According to r2SCAN+SOC, the (1 0 0) BaAg₄Sb₂ surface (space group P4₂/mnm) (8.5 Å film) has a near-Fermi-level density of states (DOS, window half-width ≈ 0.2 eV) of 0.228 states/eV per atom. At the DFT (PBEsol) level, Zn_{Mg} (5-fold site) in Mg₅Si₃ (space group I4/mcm) (1 in 40) (remark: doubtful: the result may have an error that comes from the set-up or the analysis) shows a doped-site bond distance d_avg, averaged over the 5 nearest neighbours of 2.732 Å. According to r2SCAN+rVV10, Al substituting for Si in CoPdSi (space group P4/nmm) (1 in 8) has a near-Fermi-level density of states (DOS, window half-width ≈ 0.4 eV) of 0.628 states/eV per atom, a spin polarisation of the electronic states near the Fermi level of -61.02 %, a total magnetization of the cell of 6.179 μ_B and a largest atomic spin magnetic moment of 1.180 μ_B. According to DFT (PBEsol), Se_{Br} (site 1 of 3) in CsInBr₃ (space group P1̄) (1 in 18) (remark: doubtful: the cells may differ in a second way, such as a distortion that only some of them made, so their differences needn't come from the stated change) has an average distance from the impurity site to its closest neighbour of 2.549 Å. According to r2SCAN meta-GGA, V_{Mg}⁰ (next to 12 Co and 4 Mg) in Mg₃HfCo₈ (space group P3m1) (36-atom cell) has an average outward relaxation of the first-neighbor shell around the defect of -0.026 Å and a maximum atomic displacement in the host lattice of 0.231 Å. At the HSE06 hybrid DFT level, Ta₄NbFe (space group C2/m) shows a net magnetic moment μ of 0.2 μB/atom. According to r2SCAN meta-GGA, Pt_{Ni} in Pd₃Ni (space group I4/mmm) (1 in 8) (remark: doubtful: the cells may be in different spin or electronic states, so their differences needn't come from the stated change) has a near-Fermi-level density of states (DOS, window half-width ≈ 0.4 eV) of 1.131 states/eV per atom, a spin polarisation of the electronic states near the Fermi level of -47.86 %, a total magnetization of the cell of 14.42 μ_B and a largest atomic spin magnetic moment of 1.191 μ_B. At the vdW-DF3-opt2 level, the (1 0 0) Pd₂Au₃In₂ surface (space group C2/m) (8.6 Å film) (remark: doubtful: it includes the strain energy of another functional's geometry) shows a surface energy σ of 1.4 J m-2.